DFT results

Ag solute atom at the [1-10]-axis Σ11 symmetric tilt CSL boundary on the (113) plane of fcc Ir, substitutional at an Ir site 2.3 Å from the GB plane, one solute per 0.86 nm² / DFT (r2SCAN) (remark: this method missed its lab check) / impurity segregation energy with respect to the substitutional position in bulk Ir (negative = attractive): -0.02 eV